Simulation summary

crystal, space group, system, method, remark, result
FeCo3Pd2, P3m1, "(11-20) surface, 6.5 Å film", DFT (PBEsol), -, surface energy σ 2.2 J/m^2
tetragonal PdSi3P4, I-42m, "neutral P vacancy, 32-atom host supercell", B1WC, -, computed energy separation between the highest filled and lowest empty states 0.000 eV
orthorhombic ordered Hg0.6Zn0.4Te (100), Imm2, 4.5 Å thick film, r2SCAN+D4, -, computed direct band gap 1.945 eV
hexagonal Cu5Si (copper silicide), P-62m, "(10-10) surface plane, 15.2 Å thick film", HSE12s, doubtful, WF 4.1 eV
monoclinic Ga3AlBAs5 (010), Cm, 5.8 Å thick film, sX-LDA, -, computed direct band gap 0.808 eV
rhombohedral intermetallic La6Rh2CoPt, R3, "Ag at the Rh position (next to 1 Co and 6 La), 1-in-8 replacement", DFT-LDA, -, electronic density of states near the Fermi level (within about 0.4 eV) 0.796 states/eV per atom
Mg3Ni4P4, C2/m, -, HSE06 hybrid DFT, -, electronic density of states near the Fermi level (within about 0.4 eV) 0.288 states/eV per atom
Cu3Au-type PtCu3 (111), -, 8.5 Å thick film, DFT-LDA, -, WF 5.3 eV
tetragonal intermetallic Zr2Co2Sn, P4/mbm, -, DFT-LDA, -, electronic density of states near the Fermi level (within about 0.2 eV) 0.796 states/eV per atom
trigonal Nb4VC2N3, P3m1, -, r2SCAN+D3(BJ), -, electronic density of states near the Fermi level (within about 0.4 eV) 0.472 states/eV per atom
orthorhombic La2Pt4Ga3Si (lanthanum platinum gallium silicide), C222, -, DFT (PBEsol), -, electronic density of states near the Fermi level (within about 0.4 eV) 0.538 states/eV per atom
trigonal BaLaZn2Si2 (barium lanthanum zinc silicide), P-3m1, -, HSE06 hybrid DFT, doubtful: it includes the strain energy of another functional's geometry, E_f -0.6 eV atom⁻¹